r²SCAN+U gives monoclinic MnW(PO4)2 (space group P2_1/m) a formation energy of -2.30 eV per atom.
r²SCAN+rVV10 predicts that tetragonal LaNiAs2 (space group P4/nmm) has a volume of 20.2 Å³ per atom.
G0W0 with spin-orbit coupling gives monoclinic As2Se3 (space group C2/m) a calculated band gap of 1.05 eV. When As2Se3 (amorphous) is measured, the optical gap is 1.8 eV (bulk glass).
r2SCAN meta-GGA gives tetragonal Sr4As2O (space group I4/mmm) a volume of 27.4 Å³ per atom.
rev-vdW-DF2 gives rhombohedral BiSbTe3 (space group R3m) a density of 7.01 g/cm³ and an energy above competing phases of 1 meV/atom.
r2SCAN meta-GGA predicts that CrGa4 (space group Pnnm) has a shear modulus of 19 GPa and a Young's modulus of 51 GPa.
HSE06 hybrid DFT gives tetragonal Sr3SiO5 (space group I4/mcm) a calculated band gap of 5.56 eV.
r2SCAN meta-GGA predicts that the (100) surface of LiBa2ZnFeN3 (space group Cc) has a surface energy of 0.62 J/m².
r²SCAN+rVV10 predicts that monoclinic MgV8O20 (space group Pm) has a calculated band gap of 0.00 eV.
BEEF-vdW predicts that rhombohedral Ba2SrTeO6 (space group R-3) (compare: elements) has a formation energy in BEEF-vdW of -2.379 eV per atom and a spread of the formation energy over BEEF-vdW's ensemble of 0.244 eV per atom.
r2SCAN meta-GGA predicts that cubic AcPt4Hg(331) (space group F-43m) has a surface energy of 1.38 J/m².
HSE06 hybrid DFT predicts that monoclinic Na2ZnO2 (space group P2_1/c) has a calculated least direct gap of 3.12 eV.
r2SCAN meta-GGA gives cubic TlUO3 (space group Pm-3m) a density of 10.04 g/cm³, an energy above competing phases of -59 meV/atom and a cohesive energy of 5.98 eV/atom.
r²SCAN+rVV10 predicts that the (130) surface of BaLaAuS3 (space group Cmcm) has a surface energy of 0.59 J/m².
HSE06 hybrid DFT predicts that monoclinic Ca4YO(BO3)3 (space group Cm) has a calculated least direct gap of 6.25 eV.
r2SCAN meta-GGA predicts that hexagonal YHf3N4 (space group P6_3/mmc) has a volume of 12.2 Å³ per atom.
r2SCAN meta-GGA predicts that orthorhombic Nb6Sn5(110) (space group Immm) has a surface energy of 1.54 J/m².
r²SCAN+U gives monoclinic Na4CuO3 (space group Cc) a density of 2.93 g/cm³ and an energy above competing phases of 29 meV/atom.
the RPA on the volume (on r²SCAN's orbitals) predicts that tetragonal Mg2ZnN2 (space group I4/mmm) has a volume by the RPA of 12.02 Å³ per atom.
r²SCAN+U gives monoclinic TlV4O8 (space group Cm) a formation energy of -2.32 eV per atom.
r2SCAN meta-GGA predicts that YFe8Ga4 (space group I4/mmm) has a magnetic moment of 1.50 μB per atom.
r2SCAN meta-GGA gives β-MnO2 (space group P42/mnm) a bulk modulus of 256 GPa. As measured, it has a bulk modulus of 260 GPa (pyrolusite, isothermal).
r²SCAN+rVV10 predicts that arsenopyrite-type RuSbTe (space group P21/c) has a bulk modulus of 123 GPa.
r²SCAN+rVV10 predicts that K2Sn2Se5 (space group C2/c) has a bulk modulus of 26 GPa.